First-principles data

With MACE-MPA-0 (machine-learned potential), we obtain for rubidium lanthanum tin bromide (RbLaSnBr6) in P312 (remark: without LO-TO splitting) a highest zone-center phonon frequency of 165 cm-1.
With HSEsol, we obtain for AgInAu2Sn2 in R3m a volume of 22 Å³/atom.
Calculations on IrWO5 in I4mm with PBEsol (remark: doubtful) yield a density of states within about 0.2 eV of the Fermi level of 0.468 states/eV per atom and a largest spin moment on one atom of 0.909 μB.
Calculations on Al2GaNiAu2Ti3 in Amm2 with HSE06 yield a volume of 15 Å³/atom.
Calculations on yttrium chromium fluoride (YCrF6) in R-3 (ε_biax = -1.5% in the (0001) plane) with r2SCAN (remark: without LO-TO splitting) yield a highest zone-center phonon frequency of 637 cm-1.
With PBEsol, we obtain for Sn5SSe4 in C2/m a shear modulus (Hill average) of 32.03 GPa, a Young's modulus (Hill average) of 80.88 GPa, a Poisson's ratio (Hill average) of 0.263, a longitudinal speed of sound in a polycrystal of 4.048 km/s, a transverse speed of sound in a polycrystal of 2.297 km/s and an elastic Debye temperature of 257.5 K.
With SevenNet-l3i5+D3(BJ) (machine-learned potential), we obtain for magnesium zinc hafnium oxide (MgZnHfO4) in Cm a bulk modulus of 146 GPa.
With PET-MAD-S 1.6+D3(BJ) (machine-learned potential), we obtain for gallium aluminum phosphide (Ga4AlP5) in R3m (remark: without LO-TO splitting) a highest zone-center phonon frequency of 464 cm-1.
Calculations on ilmenite SnCdO3 in R-3 (uniaxially strained by +1.5% along [11-20]) with HSE06 yield a volume of 13 Å³/atom.
Calculations on the Ni-Au-Cu-Sn compound Ni4AuCuSn2 in Amm2 with WC yield a density of states within about 0.2 eV of the Fermi level of 0.602 states/eV per atom.
Calculations on VCr7 in I4/mmm with PET-OMat-S (machine-learned potential) yield a formation energy of 0.0 eV/atom.
With HSE06, we obtain for Hf2VAu in P4/mmm a density of states within about 0.2 eV of the Fermi level of 0.779 states/eV per atom and a mean Fermi velocity of 4.266 10⁵ m/s.